First-principles data

1. the aqueous oxidation of the Ge-Sn bond of Ge(OH)3-SnH3 (a cluster model of GeSn) by H2O2, 3 further explicit waters, etchant at 1 mol/L, multistep oxidation: LC-ωPBE-D3(BJ)/SMD//B3LYP-D4 (remark: this method missed its lab check) Gibbs energy of activation at 25 °C taken as the largest increase from the reactants or any preceding minimum 153.0 kJ mol⁻¹, per-bond log10 TST rate (rate in s⁻¹) for 1 M etchant at T = 25 °C -14.0
2. gaseous Ti(SH)3, name: tris(sulfanyl)titanium: ωB97M-V//ωB97X-D3(BJ) Ti 3d character of the orbital vacated on vertical ionization 81 %, Ti 4s character of the orbital vacated on vertical ionization 9 %, fraction of the vertically ionized orbital outside the occupied free-atom shells 5 %, hole-orbital RMS radius (vertical ionisation) 1.2 Å
3. Li/Sc co-doped zinc-blende ZnO (25% Li and 25% Sc, as fractions of cation sites), stress-free, one quasi-random Zn24Li12Sc12O48 cell: r2SCAN+rVV10 (remark: not checked against measurements) a lattice parameter 4.570 Å
4. ScF3(100) at its fivefold site, reaction Sc* + 3 F* + 3 HI(g) → Sc vacancy + ScI3(g) + 3 HF(g) at a top Sc atom (originally bonded to 5 F), 1.62 nm² cell: RPBE//r2SCAN+rVV10 (remark: r2SCAN+rVV10 missed its lab check on which materials etch; the vacancy's form may be peculiar to r2SCAN+rVV10) ΔE_overall per atom removed 5.41 eV
5. clean (111) facet of Pt, reaction Ru(chd)(CO)3 → RuC9H8O3* (in which its Ru-C bond parts; Ru(chd)(CO)3 = tricarbonyl(1,3-cyclohexadiene)ruthenium), 1.07 nm² cell, gas at 10 Pa: transition-state theory on r2SCAN+rVV10 (remark: this method missed its lab check on sticking probabilities; its electronic state is in doubt; the adsorbed molecule has a nearly broken bond; the saddle may be that of another motion; with estimated vibrations) log10 of the site-normalized net reaction rate in s⁻¹ at 150 °C, with competing channels neglected -16.0, log10 of the site-normalized net reaction rate in s⁻¹ at 250 °C, with competing channels neglected -10.5, log10 of the site-normalized net reaction rate in s⁻¹ at 350 °C, with competing channels neglected -6.7, log10 of the site-normalized net reaction rate in s⁻¹ at 450 °C, with competing channels neglected -4.0
6. single Ta atom on free-standing ML 1H-MoS2 with an in-plane S divacancy, both vacancies in the top face at adjacent sites, where it lands from above: r2SCAN+rVV10 (remark: this method missed its lab check) signed height from the midplane of the layer, positive above 1.86 Å
7. SrNi2P4 (Fddd), r2SCAN structure, axes a < b < c: HSE06 + Boltzmann transport with a constant mean free path (remark: the same calculation in r2SCAN missed its lab check) ordinary Hall coefficient for B ∥ a and ω_cτ ≪ 1 at 295 K (R_H < 0 for electrons) 1.20 ×10⁻¹⁰ m³/C, low-field ordinary Hall constant at 295 K for a field applied along the b direction (positive if hole-like) -3.47 ×10⁻¹⁰ m³/C, initial slope dρ_H/dB of the ordinary Hall resistivity at 295 K for B ∥ c (negative if electron-like) 2.41 ×10⁻¹⁰ m³/C, 295 K ordinary Hall coeff. (low field, avg. over directions, − for electrons, + for holes) 0.048 ×10⁻¹⁰ m³/C
8. 4H-SiC (P63mc), Cl on C's site, 4H polytype, charge -1, on the C site with 4 Si at 1.88 to 1.90 Å: r2SCAN (remark: such values missed their lab check; the frozen core may make Si's shifts 10 to 20% too large) initial-state contribution to the Si 2p XPS binding-energy shift from the pristine crystal, averaged over 2 atoms 2.2 Å from the defect centre 0.70 eV, initial-state Si 2p BE shift vs. pristine bulk (one atom at 2.6 Å from the defect center, lower-valued of 2 distinct environments there) -1.02 eV, initial-state ΔE_B(Si 2p) w.r.t. perfect crystal (one atom at r = 2.6 Å from defect center, higher-valued of 2 site types at this r) -0.88 eV
9. β-Si3N4(0001) surface with 6.0 NH2/nm² and 6.0 NH/nm², reaction N-H* + N-SiH2(NHtBu)* → (N)2SiH2* + tBuNH2 (later ligand exchange; following N-H* + SiH2(NHtBu)2 → N-SiH2(NHtBu)* + tBuNH2; the grafted Si is bonded to one NH of the surface), 1.50 nm² cell: r2SCAN+rVV10 d_Si-N (new bond, final state) 1.76 Å, d_H-N (new bond, final state) 1.01 Å
10. CHCHCC on the (10-15) surface of ruthenium: RPBE//rev-vdW-DF2 (remark: the same calculation in rev-vdW-DF2 missed its lab check) ΔE_f [CH4(g)/H2(g) reference] 4.96 eV
11. alpha-quartz silica (P3221), Se on the O site: DD-RSH-CAM (remark: the carriers may be the host's own; a charge may not be stable) highest stable charge state 2 e
12. gaseous MgH(tBu), name: (tert-butyl)hydridomagnesium: ωB97M-V//ωB97X-D3(BJ) (remark: not checked against measurements) vertical ionization energy 7.94 eV, adiabatic ionization potential 7.24 eV, adiabatic electron affinity 0.15 eV, negative-ion vertical detachment energy 0.62 eV
13. amorphous In-Ga-Zn oxide (In:Ga:Zn = 3:1:1), O atom (bonded to 4 In at 2.10 to 2.37 Å), defect-free, quenched sample 3: r2SCAN (remark: such values missed their lab check; a learned potential made the glass) oxygen-17 quadrupolar coupling C_Q 1.91 MHz, η (EFG) 0.83
14. IGZO (P2/m), Mn on the Ga site, with its cations ordered, net spin 3 μB at charge +1 and 4 μB at charge 0: DD-r2SCAN (remark: from an extrapolated curve; such barriers missed their lab check, and real ones can be far lower) classical barrier for hole capture at charge state 0 (configuration-coordinate diagram) 0.01 eV
15. baddeleyite-type hafnium oxide, Al on the Hf site adjacent to N on the O site, charge +1, spin 1/2, on the O site with 3 Hf at a mean 2.08 Å, about C1 symmetry, nucleus: O with 1 N at 1.37 Å and 2 Hf at 2.06 to 2.18 Å, 1.37 Å from the atom with the most spin: DD-PBE0 on HSE06 geometries (remark: this charge is never the stable one) ¹⁷O isotropic hyperfine coupling constant -16.9 MHz, A_dip(¹⁷O) (A∥ = A_iso + 2A_dip) -30.5 MHz, quadrupolar coupling constant χ of oxygen-17 -10.7 MHz, Voronoi atomic spin population ρ 0.167 electrons
16. the gas-phase reaction ZrCp2(NEtMe)2 → ZrCp2(NEtMe) + NEtMe: PBE0-D3(BJ) (remark: not checked against measurements) BDE at 298 K 273.6 kJ mol⁻¹, reaction entropy change at 298 K, 1 bar 227 J/(mol K)
17. Ge (Fd-3m), interstitial H at the 30° Shockley partial, Burgers vector 1/6⟨112⟩, line along ⟨110⟩, glide plane (111), core structure: glide set, with its core atoms paired along the line, one defect per 16.1 Å of line: r2SCAN (remark: this method missed its lab check in Si) defect–dislocation binding energy at midgap E_F, q = -1 at the core and q = +1 in the bulk, positive for attraction 0.66 eV, segregation energy to the dislocation for charge state +1, sign chosen so that positive means attraction 0.66 eV, segregation energy to the dislocation for charge state -1, sign chosen so that positive means attraction 0.90 eV
18. gas-phase reaction e + Ir(CO)3(NO) → CO⁺ + Ir(CO)2(NO) + 2e: r2SCAN-D4//ωB97X-D3(BJ) (remark: not checked against measurements) thermochemical threshold E_th(0 K) 15.44 eV
19. gaseous Ru(allyl)(CO), name: (allyl)(carbonyl)ruthenium: B2GP-PLYP-D3(BJ)//ωB97X-D3(BJ) (remark: not checked against measurements; a ground state's spin is unsure) adiabatic electron affinity 1.42 eV, negative-ion vertical detachment energy 1.56 eV
20. tetragonal rutile tin dioxide, Y on the Sn site: DD-RSH-CAM (remark: a lower state may be missing; this method missed its lab check on levels) ZPL (e⁻ capture at q = 0) 2.38 eV, reorganization energy for electron capture by the q = 0 defect 1.38 eV, average vibrational quantum for electron capture by a centre of charge 0 48 meV, HR factor S, lower limit (e⁻ capture, charge state 0) 28.9, classical energy barrier to non-radiative electron capture by the defect in charge state 0 0.18 eV, PL peak position for radiative electron capture by the 0 charge state 0.99 eV
21. product complex of the gas-phase abstraction Cu(acac)2 + OH → Cu(CH3C(O)CHC(CH2)O)(acac) + H2O, triplet; acac: acetylacetonate: PW6B95-D3(BJ)//ωB97X-D3(BJ) (remark: not checked against measurements) enthalpy at 298 K with respect to the infinitely separated reactants -125.8 kJ mol⁻¹
22. the gas-phase dissociative electron attachment e⁻ + CHClBr → CHCl + Br⁻: r2SCAN-D4//ωB97X-D3(BJ) (remark: not checked against measurements; a ground state's spin is unsure) thermochemical threshold E_th(0 K) -0.18 eV
23. an isolated pair of neutral Ag and Bi atoms, lowest electronic state found, relative to the separate atoms: scalar-relativistic CCSD(T) (remark: not checked against measurements; lacks spin-orbit coupling, which matters here) energy relative to the separated atoms at R = 2 Å 2.637 eV, energy relative to the separated atoms at R = 2.2 Å -0.094 eV, energy relative to the separated atoms at R = 2.4 Å -1.155 eV
24. substitutional Cl on the Si site at the Si-terminated CoSi2(111)/Ru(0001) coincidence interface, one solute atom per 0.86 nm², matched at 7:13 surface cells, rotated by 5.2°, Ru strained by 2% and 2%: r2SCAN (remark: not checked against measurements; an idealized interface, with no sites tried inside the Ru) energy change on moving the solute from a substitutional site in bulk CoSi2 to the most stable segregation site -0.53 eV
25. F-terminated bixbyite In2O3(111) (3.4 F nm⁻²), reaction In* + 3 F* → In vacancy + InF3(g) at a top In atom (originally bonded to 3 O and 3 F), 1.78 nm² cell: rev-vdW-DF2//r2SCAN+rVV10 (remark: not checked against measurements) etch product desorption energy 5.54 eV
26. 211 MAX phase Ta2AlC, r2SCAN structure: PBEsol ballistic conductance per unit area across the (0001) plane 0.253 ×10¹⁵ S/m², ballistic conductance per unit area across the (10-10) plane 0.656 ×10¹⁵ S/m², ballistic conductance per unit area across the (11-20) plane 0.669 ×10¹⁵ S/m², ballistic conductance per unit area across the (10-11) plane 0.649 ×10¹⁵ S/m²
27. model 2 of an O vacancy with added 2 Cl near the a-SiO2/a-InGaZnO4 interface, 1.2 Å into the amorphous InGaZnO4 from interface 1: HSE06 (remark: one site in one model; this method missed its lab check) Fermi contact coupling of 17O at the atom carrying the most spin, charge state +1 -91.4 MHz
28. SiO2 on Si(001) (model 2), Si dangling bond (backed by three Si, a centre of the Pb family) near the interface, 1.1 Å into the Si from interface 1: HSE06 (remark: one site in one model; shallow levels aren't counted) charge state of lowest formation energy with E_F at the silicon valence band edge 0.00 e, stable defect charge at the n-type limit of the Si gap (E_F = E_CBM) -1 e
29. otherwise clean Si(001)-2×1 in which the first atom's dimer partner is one As atom, reaction Cl* + H* → HCl(g) (recombinative desorption) at neighbouring atoms of two dimers in one row (Si-Cl and Si-H), 2.36 nm² cell: transition-state theory on RPBE//r2SCAN+rVV10 (remark: r2SCAN+rVV10 missed its lab check on barriers; the saddle may be that of another motion) log10 of the rate coefficient for crossing the barrier, in s⁻¹, at 400 °C -5.8, log10 of the rate coefficient for crossing the barrier, in s⁻¹, at 600 °C -1.0, log10 of the rate coefficient for crossing the barrier, in s⁻¹, at 800 °C 2.0, log10 of the rate coefficient for crossing the barrier, in s⁻¹, at 1000 °C 4.0
30. free pair of neutral niobium and antimony atoms, lowest electronic state found: scalar-relativistic r2SCAN E_HOMO at R = 2.4 Å -4.94 eV
31. B-tantalum pentoxide (C2/c), C interstitial defect: G0W0@r2SCAN + r2SCAN relaxation energies (remark: a lower state may be missing; the host's gap is unsure; not converged with the cell's size; not checked against measurements) E(4+/0) - E_VBM 3.51 eV, E(0/2−) - E_VBM 3.89 eV
32. Cl-transfer step from adsorbed SiCl3 to the Rh(211) surface, SiCl3* → SiCl2* + Cl*: RPBE//rev-vdW-DF2 (remark: not checked against measurements) reaction energy relative to isolated adsorbed species, without coadsorbate interactions -1.24 eV